Calculated properties

tetragonal Ba2CdNbO6 (I4/m)
functional: r²SCAN
largest atomic moment: 0.16 μB
magnetisation: 0.08 T
size of the spin polarisation at Fermi level: 83 %
lead of parallel spins over the best other order: 13.3 meV per magnetic atom

rhombohedral Ba3Sn2O6 (R3c)
functional: HSE06
calculated band gap: 3.29 eV

orthorhombic Cu2PdO4 (Imma)
functional: r2SCAN+U
shear modulus: 50 GPa
Young's modulus: 136 GPa

Sc2AsTe (P63/mmc)
functional: r2SCAN+rVV10
density: 5.38 g/cm³
energy above competing phases: -31 meV/atom
cohesive energy: 5.07 eV/atom
states at Fermi level: 0.53 per eV per atom